First-principles data

## Ba2CuF6 [Cmce, no. 64], neutral Vac(F) defect (5-fold site), cell size N_atoms = 36
DFT-PBEsol results
net spin moment of the cell: 3 μB
largest spin moment on one atom: 0.606 μB

## Ta3W2Mo3 [Immm, no. 71]
PET-OMAD-S (machine-learned potential) results
formation energy: -0.15 eV/atom

## EuHfS3 [Pnma, no. 62]
DFT (r2SCAN) results
largest spin moment on one atom: 6.796 μB

## K2NaInP2 [C2/c, no. 15], C(P) defect, 1-in-8 replacement
hybrid DFT (HSE06) results
calculated widest gap near the Fermi level: 1.367 eV
calculated gap between filled and empty levels: 1.367 eV
net spin moment of the cell: 1 μB
largest spin moment on one atom: 0.593 μB